orthorhombic RbLiI₂ in Cmcm | DFT (LDA) (remark: without LO-TO splitting) | maximum zone-center phonon frequency (no LO-TO splitting) 339 cm⁻¹
orthorhombic MgPt₅ in Cmmm, +0.75% uniaxial strain parallel to [100] | BLYP | mean density of states in a window of roughly ±0.2 eV centred on E_F 0.814 states/eV per atom
rhombohedral BAl₆P₆As in R3m | DFT-r2SCAN | theoretical minimum direct band gap 0.954 eV
monoclinic IrCu₂Al in P2/m | DFT-r2SCAN | E_f -0.35 eV/atom
CGeSi6 in Cm | DFT-PBEsol (remark: without LO-TO splitting) | maximum zone-center phonon frequency (no LO-TO splitting) 728 cm⁻¹
hexagonal ZrMoSi in P-62m | MACE-MPA-0 (machine-learned potential) (remark: without LO-TO splitting) | maximum zone-center phonon frequency (no LO-TO splitting) 420 cm⁻¹
Pb7S5Se2 in R-3m | DFT-HSE06 (remark: doubtful) | directional harmonic mean hole mass ⟨1/m_h*⟩⁻¹ 0.144 m0
rhombohedral Ag₃LuBr₆ in R3 | DFT-PBEsol | E_f -1.00 eV/atom
rhombohedral GaAl₃BAs₅ in R3m | PET-OMat-S (machine-learned potential) | E_f -0.23 eV/atom
CdZn3Se2Te2 in Pm, -3.6% biaxial strain in the (010) plane, other dimensions held | PET-MAD-S 1.6 (machine-learned potential) | E_strained − E_unstrained 28.03 meV/atom | avg. in-plane stress (+ = tension) -4.950 GPa
cubic Cs₂RbAsF₆ in Fm-3m, +0.8% uniaxial strain parallel to [110] | DFT-r2SCAN | lowest ω_opt(Γ) (< 0 if imaginary) -76.49 cm⁻¹
tetragonal HfTi₂Al₄ in I4/mmm | DFT-PBEsol | lowest ω_opt(Γ) (< 0 if imaginary) 99.46 cm⁻¹ | ab-plane electron-phonon resistivity at 300 K 42.55 μΩ cm | phonon resistivity ρ_ph parallel to c at T = 300 K 20.86 μΩ cm | electron-phonon coupling constant λ 0.381 | mean free path of electrons at 300 K 4.409 nm
ZrTa2Nb3 in P4/mmm | SevenNet-0 (machine-learned potential) | lowest ω_opt(Γ) (< 0 if imaginary) 47.87 cm⁻¹
tetragonal SnCSi₆ in P-42m | DFT (LDA) | theoretical VBM–CBM gap 0.00 eV
tetragonal Mg₂ScCu in P4mm | DFT-r2SCAN | E_f -0.12 eV/atom
tetragonal FeCo₂AlC in P4/mmm, -1% (100) biaxial strain | revTPSS | magnetic moment 0.27 Bohr magnetons per atom
orthorhombic Cu₃Au₃Ga₂ in Fmmm | PBEsol+D3(BJ) (remark: doubtful: it includes the strain energy of another functional's geometry) | formation energy referenced to the Pm-3m phases of Cu₃Ga and Au₃Ga 0.334 meV/atom
Cu2AlGaI8 in C2 | DFT-HSE06 | atomic volume 40.3 Å³ per atom
Hg6SeTe5 in P-4m2 | DFT-HSE06 | theoretical VBM–CBM gap 0.00 eV
ZrRhCo4 in F-43m | r2SCAN+rVV10 | mean density of states in a window of roughly ±0.2 eV centred on E_F 0.819 states/eV per atom | spin polarisation in the vicinity of the Fermi level -53.29 % | highest spin moment of any atom 1.850 μB
cadmium silicon diphosphide chalcopyrite, ε_biax = -1.5% in the (001) plane, all other strains zero | DFT-HSE06 | theoretical minimum direct band gap 2.056 eV; vs experiment: unstrained CdSiP2 (chalcopyrite, I-42d): smallest direct gap = 2.75 eV (300 K, A, B, C transitions unresolved, electroreflectance)
tetragonal Ba₂Sb in I4/mmm, under uniaxial strain of -1.5% in the [110] direction, other dimensions fixed | HSE03 | theoretical VBM–CBM gap 0.00 eV
monoclinic Ag₂CdGeSe₂S₂ in C2 | DFT (LDA) (remark: doubtful: the gap is so narrow that the bands may be crossed or inverted) | theoretical VBM–CBM gap 0.09 eV
tetragonal CuAu₂Zn₃ in P4/mmm | DFT-PBEsol | atomic volume 14.3 Å³ per atom